DFT results

Q: What does DFT-r2SCAN give for TiWTc (Cmcm)?
A: The resistivity times mean free path along worst axis is 20.1 ×10⁻¹⁶ Ω m².

Q: What does DFT-r2SCAN give for PtAu$_2$Zn$_7$ (P3m1)?
A: The colour CIELAB (L*) is 92, the colour CIELAB (a*) is -1, the colour CIELAB (b*) is 15 and the colour CIELAB (C*) is 15.

Q: What does DFT-r2SCAN give for Zr$_2$AlSe (Cmcm)?
A: The resistivity times mean free path along worst axis is 113 ×10⁻¹⁶ Ω m².

Task: estimate the r²SCAN+rVV10 result for KHg$_2$AlSe$_4$ (I222).
Answer: nearest neighbours (Al–Se) 2.40 Å, nearest neighbours (Hg–Se) 2.49 Å and nearest neighbours (K–Se) 3.48 Å

Q: What does r²SCAN+U give for MgCrF5 (P21/c)?
A: The elastic constant (C46) is 5.2 GPa.

Task: estimate the DFT-r2SCAN result for Ag$_2$Al (Cm).
Answer: unscreened plasma energy of free electrons 6.98 eV, least unscreened plasma energy over polarisations 6.63 eV, lowest plasmon 10.24 eV, plasmonic quality −ε1/ε2 at 633 nm 0.56, sunlight absorbed by an opaque piece 26 % and daylight through a 10 nm film 22 %

Q: What does r²SCAN+rVV10 give for Rb5V2S6 (C2/c)?
A: The volume is 32.2 Å³ per atom.

Task: estimate the DFT-r2SCAN result for YNiAl$_4$ (Cmcm).
Answer: mean Bader basin volume (Y) 15.8 Å³, mean Bader basin volume (Ni) 28.0 Å³ and mean Bader basin volume (Al) 14.6 Å³

Q: What does DFT-HSE06 give for LaAu$_5$S$_4$ (P$\bar{1}$)?
A: The calculated band gap is 1.62 eV.

Q: What does DFT-r2SCAN give for Sc$_6$SbS$_5$ (C2/m)?
A: The shear modulus is 55.0 GPa, the Young's modulus is 139 GPa, the Poisson ratio is 0.26, the density is 4.03 g/cm³, the hydrostatic bulk modulus is 96.5 GPa and the universal anisotropy index is 1.1.

Task: estimate the DFT-r2SCAN result for Ag$_2$BO$_2$F (Cmcm).
Answer: density 5.11 g/cm³

Task: estimate the DFT-r2SCAN result for BaMgAu2Al (I-4m2).
Answer: interband ε2 (0.5 eV) 55, interband ε2 (0.75 eV) 36, interband ε2 (1 eV) 38, interband ε2 (1.25 eV) 31, interband ε2 (1.5 eV) 26 and interband ε2 (2 eV) 14

Task: estimate the DFT-r2SCAN result for Co2RuGaC (P4/mmm) (remark: metallic, and in good metals electrons carry most of the heat).
Answer: bulk over shear modulus 1.93, longitudinal sound speed 6.55 km/s, transverse sound speed 3.63 km/s, mean sound speed 4.04 km/s, Debye temperature 538 K and minimum lattice thermal conductivity 1.5 W/(m K)

Task: estimate the DFT-r2SCAN result for CuNiAsS2 (Cmc21).
Answer: mean interband ε2 from 800 to 2500 nm 27

Q: What does DFT-r2SCAN give for PdAg$_2$Zn$_3$ (Cmmm)?
A: The interband ε2 (3 eV) is 6.3 and the interband ε2 (5 eV) is 4.6.

Q: What does r²SCAN+rVV10 give for C$_{16}$H$_{40}$Br$_6$Mg$_4$O$_5$ (I$\bar{4}$)?
A: The electrons per atom (filled shells, H 1s) is 0.7, the band centre from the valence band top (filled shells, H 1s) is -4.38 eV, the electrons per atom (filled shells, C 2p) is 3.1, the band centre from the valence band top (filled shells, C 2p) is -4.21 eV, the electrons per atom (filled shells, O 2p) is 4.8 and the band centre from the valence band top (filled shells, O 2p) is -3.23 eV.

Q: What does DFT-r2SCAN give for Zr4Mo2Ga3C3 (C2/c)?
A: The energy of formation is -0.68 eV per atom.

Task: estimate the DFT-r2SCAN result for AgAl$_6$ (R$\bar{3}$).
Answer: energy of formation 0.03 eV per atom

Q: What does DFT-r2SCAN give for La$_2$Ru$_2$GaSn (Cm)?
A: The nearest neighbours (La–Ru) is 2.53 Å, the nearest neighbours (Ru–Ga) is 2.55 Å and the nearest neighbours (Ru–Sn) is 2.67 Å.

Q: What does DFT-r2SCAN give for Sr$_2$TiIrO$_6$ (Fm$\bar{3}$m)?
A: The bulk modulus is 196 GPa.

Task: estimate the r²SCAN+rVV10 result for Pb$_2$InNpCl$_8$ (P2/m).
Answer: electron density of states mass 2.9 m_e, effective density of conduction states at 300 K 1.3e+20 per cm³, distance to the next conduction band of its spin 0.02 eV, distance to the conduction bottom of the other spin 0.05 eV, hole mass 14 m_e and hole density of states mass 9.6 m_e

Q: What does DFT-r2SCAN give for YAB (YAl3(BO3)4) (R32)?
A: The hole mass (in the ab plane) is 32 m_e.

Q: What does DFT-r2SCAN give for Ca3Al3NbSi2O14 (P321)?
A: The mean Bader basin volume (Ca) is 12.3 Å³, the mean Bader basin volume (Al) is 3.5 Å³, the mean Bader basin volume (Nb) is 8.7 Å³, the mean Bader basin volume (Si) is 2.8 Å³ and the mean Bader basin volume (O) is 15.1 Å³.

Task: estimate the DFT-r2SCAN result for Sr3Pt5Al6 (Pmmn).
Answer: mean Bader basin volume (Sr) 18.3 Å³, mean Bader basin volume (Pt) 35.9 Å³ and mean Bader basin volume (Al) 9.1 Å³